Compound & System & Functional & Remark & Int3 adduct free energy vs. free reactants (25 °C) [kJ/mol] & G(product complex) − G(separated reactants) at 25 °C [kJ/mol] \\
\hline
H$_3$O⁺-mediated Si–O bond hydrolysis in Si(OH)$_2$F–OSi(OH)$_3$ (SiO$_2$ cluster model) in aqueous solution & 1 extra explicit H2O, 1 M etchant, associative mechanism & ωB97M-V/SMD//B3LYP-D4 & this method missed its lab check; with so few waters the separated reactants lie too high, so the etchant seems too reactive & 86.5 & 51.1 \\